Computed values

Within r2SCAN+rVV10, a surface O atom (bonded to Hf, and to Zr of the adsorbate; 0.1 Å above the adsorbate-free surface's top heavy atom) beside the adsorbed product of the step O-H* + O-Zr(OH)3* → (O)2Zr(OH)2* + H2O (earlier: ZrCl4 binds at O-H and loses Cl as HCl, then H2O replaces the grafted group's Cl with OH, releasing HCl (three times)) on OH-terminated m-HfO2(-111) (terminal OH: 2.3 nm⁻², bridging OH: 2.3 nm⁻²) (coverage 0.76 × 10¹⁴ cm⁻²) (remark: the product may have lower forms) is found to have an interatomic distance between bonded O and Hf atoms of 2.05 Å and an O–Zr(ads) bond length of 1.89 Å.